Calculated properties

Sc3TiN4 [#65]; r2SCAN; lightness (L*) 53; CIELAB a* -11; color parameter b* -11; chroma C* 15
CrMnRhGa [F-43m]; r2SCAN; plasma frequency 4.19 eV; root mean square (RMS) electron velocity on the Fermi surface 5.02 ×10⁵ m/s; λ × ρ0 15.0 ×10⁻¹⁶ Ω m²; spin polarization of the current 80 %
CaLa2Ag9 [R-3m]; r2SCAN; dNN(Ag–Ag) 2.82 Å; distance between the nearest calcium and silver atoms 3.28 Å; distance between the nearest lanthanum and silver atoms 3.32 Å
CrH2C4PO4 [Cmce]; r2SCAN+rVV10 shifted to the HSE06 gap; refractive index extrapolated to infinite wavelength 2.02; ion-clamped dielectric constant 4.08; real part of the complex refractive index at 589 nm 2.12; static electronic birefringence 0.140; birefringence at 589 nm 0.206; Abbe number 12
RhSbAs [#14]; r2SCAN; E_above_hull 0.0 meV/atom; cohesive energy Ec 4.18 eV/atom; D_calc 8.41 g/cm^3; ΔHf (incl. SOC) -0.558 eV/atom; vs experiment: density = 8.55 g/cm³ (arsenopyrite, 298 K)
FeRh4Zn2Ga [#123]; r2SCAN; mean atomic volume 13.3 Å^3/atom
Co2RuTa4Se12 [#12]; HSE06; theoretical bandgap energy 0.00 eV
ScTi3Rh4 [P4/mmm]; r2SCAN (remark: metallic, and in good metals electrons carry most of the heat); B/G ratio 3.75; longitudinal sound velocity 5.51 km s⁻¹; shear-wave speed cs 2.44 km s⁻¹; vm 2.76 km s⁻¹; Debye temperature θD 331 K; amorphous limit of the lattice thermal conductivity 0.94 W m-1 K-1
Cs4TlCa3F12 [#229]; r2SCAN; Cs 5p electron count per atom (filled states) 5.9; centroid of the occupied Cs 5p PDOS (E_VBM = 0) -7.59 eV; Tl 6s electron count per atom (filled states) 1.2; centroid of the occupied Tl 6s PDOS (E_VBM = 0) -3.86 eV; Tl 6p electron count per atom (filled states) 0.5; centroid of the occupied Tl 6p PDOS (E_VBM = 0) -5.26 eV
Ta3TeI7 [#186]; HSE06; theoretical smallest direct band-gap energy Eg,dir 1.21 eV; theoretical band gap with SOC 1.12 eV; theoretical direct gap Eg,dir with spin-orbit coupling included 1.12 eV
MgMn2S4 [#141]; HSE06; theoretical bandgap energy 0.93 eV
SrPdPt2Ga4 [R-3m]; r2SCAN; elastic modulus c11 172 GPa; elastic modulus c12 83.3 GPa; elastic modulus c13 45.9 GPa; elastic modulus c33 108 GPa; elastic modulus c44 35.6 GPa; elastic modulus c14 -24.2 GPa
Pd2CuAg6 [#12]; r2SCAN; ε2^inter(0.5 eV) 27; ε2^inter(0.75 eV) 13; ε2^inter(1 eV) 11; ε2^inter(1.25 eV) 11; ε2^inter(1.5 eV) 11; ε2^inter(2 eV) 10
MgHfSb [#129]; r2SCAN; absolute value of the nuclear quadrupole coupling constant of hafnium 866 MHz; highest nuclear quadrupole resonance frequency of hafnium 186 MHz; EFG tensor eigenvalue Vzz for Sb -6.87 ×10²¹ V/m²; Sb quadrupolar asymmetry parameter ηQ 0.00; absolute value of the nuclear quadrupole coupling constant of antimony 90.2 MHz; highest nuclear quadrupole resonance frequency of antimony 27.1 MHz
Ca3Cu2Al7 [#166]; r2SCAN; mean atomic volume 19.1 Å^3/atom
KAgCeBr6 [#163]; r2SCAN+rVV10; formation enthalpy -1.51 eV/atom
C24H19NO5S [#1]; r2SCAN+rVV10; formation enthalpy -0.10 eV/atom
Au2P2Se6 [#12]; r2SCAN+rVV10; resistivity × MFP, worst axis 210 ×10⁻¹⁶ Ω m²
NiPdTeO6 [P42nm]; HSE06; theoretical bandgap energy 1.86 eV
HfNbMoAl [#216]; r2SCAN; theoretical band gap with SOC 0.00 eV
Sr3Mg5Zn6 [#71]; r2SCAN; ε2^inter(0.5 eV) 81; ε2^inter(0.75 eV) 50; ε2^inter(1 eV) 37; ε2^inter(1.25 eV) 30; ε2^inter(1.5 eV) 26; ε2^inter(2 eV) 15
MgCo4O8 [C2]; r2SCAN+U; mean atomic volume 9.9 Å^3/atom
ThAl3 [#194]; r2SCAN; mean atomic volume 21.2 Å^3/atom
ScMg2Rh5P2 [#127]; r2SCAN; mean atomic volume 15.1 Å^3/atom